With r2SCAN, we obtain for neutral Au on the Mg site in Mg2Y3Au3Zn (space group Cm, No. 8) (27 atoms per supercell) a density of states within about 0.4 eV of the Fermi energy of 0.678 states/eV per atom. With HSE06, we obtain for Zn substituting for In in La3InGe (space group Fmmm, No. 69) (1 out of 6) a density of states within about 0.4 eV of the Fermi energy of 0.643 states/eV per atom. Calculations on Pd2Au7 (space group P-31m, No. 162) with PBEsol yield a density of states within about 0.4 eV of the Fermi energy of 0.395 states/eV per atom. With PBEsol, we obtain for AlB2-type VB2 (space group P6/mmm) a density of states within about 0.4 eV of the Fermi energy of 0.386 states/eV per atom. With HSEsol, we obtain for neutral Mo on the Ga site (10-fold site) in Sc2MoGa5 (space group I4mm, No. 107) (32 atoms per supercell) a density of states within about 0.4 eV of the Fermi energy of 0.287 states/eV per atom. Calculations on the neutral Si vacancy in La2Co2Si (space group R-3m, No. 166) (35 atoms per supercell) with PBEsol yield a density of states within about 0.4 eV of the Fermi energy of 1.065 states/eV per atom. Calculations on TiMn2Al (space group Fm-3m, No. 225) with vdW-DF-cx (remark: doubtful) yield a density of states within about 0.4 eV of the Fermi energy of 0.758 states/eV per atom, a spin polarisation near the Fermi level of -73.30 % and a largest on-site spin moment of 1.727 μ_B. With r²SCAN+SOC, we obtain for neutral Te on the S site (next to 1 Nb and 2 Re) in NbReS2Te2 (space group Imm2, No. 44) (36 atoms per supercell) a density of states within about 0.4 eV of the Fermi energy of 0.486 states/eV per atom. Calculations on LaPdGa2Al4 (space group P4/mmm) with rMS-RPBEl (remark: doubtful) yield a density of states within about 0.4 eV of the Fermi energy of 0.224 states/eV per atom. With vdW-DF2, we obtain for MoPd7 (space group Fmmm, No. 69) a density of states within about 0.4 eV of the Fermi energy of 1.007 states/eV per atom. With HSE06, we obtain for Zr5Ge3 (space group P6_3/mcm, No. 193) a density of states within about 0.4 eV of the Fermi energy of 0.357 states/eV per atom. With r²SCAN+SOC, we obtain for SnPd7Te8 (space group P2/m, No. 10) (middle pair) a density of states within about 0.4 eV of the Fermi energy of 0.530 states/eV per atom. Calculations on MoVS3Te (space group P-6m2, No. 187) with rVV10 yield a density of states within about 0.4 eV of the Fermi energy of 0.392 states/eV per atom, a spin polarisation near the Fermi level of -28.45 % and a largest on-site spin moment of 0.720 μ_B. Calculations on alpha-FeMoO4 with HSE06 yield a density of states within about 0.4 eV of the Fermi energy of 0.025 states/eV per atom, a spin polarisation near the Fermi level of -96.78 % and a largest on-site spin moment of 3.534 μ_B. Calculations on RhCu2Al4 (space group Cmmm, No. 65) with rev-vdW-DF2 yield a density of states within about 0.4 eV of the Fermi energy of 0.236 states/eV per atom. Calculations on CaPdCd (space group Pnma) with PBEsol yield a density of states within about 0.4 eV of the Fermi energy of 0.418 states/eV per atom.